Calculated properties

1. SSb4Sc5 [No. 71]: r2SCAN electronic density of states near the Fermi level (within about 0.4 eV) 0.279 states/eV per atom
2. Mg2Rh3Si [Cmmm], neutral Si-on-Mg antisite (next to 2 Mg, 8 Rh and 4 Si), 36-atom cell: TASK electronic density of states near the Fermi level (within about 0.4 eV) 0.182 states/eV per atom